Calculated properties

At the r²SCAN+rVV10 level, TiBr4 adsorbed on a full inhibitor layer of aniline (bound by aniline → C6H6N* + ½ H2; 5.4 per nm²), less one molecule per cell, on pristine Cu(111) (1.48 nm² cell) shows a closest Br···H contact, Br of the molecule to H of an inhibitor of 2.92 angstrom, a Ti height of the precursor above the pristine layer's top heavy atom of 3.5 angstrom and a net Bader charge on the adsorbed molecule of -0.16 e.
At the r²SCAN+rVV10 level, TiBr4 adsorbed on a full inhibitor layer of aniline (bound by aniline → C6H6N* + ½ H2; 4.5 per nm²), less one molecule per cell, on bare TiN(100) (1.78 nm² cell) shows a closest Br···H contact, Br of the molecule to H of an inhibitor of 3.07 angstrom, a Ti height of the precursor above the pristine layer's top heavy atom of 2.0 angstrom and a net Bader charge on the adsorbed molecule of -0.28 e.